- ZrPtSn (F-43m), (100) surface, ending in ZrSn over Pt, from the bulk band edges: HSE06 CBM depth below vacuum 3.25 eV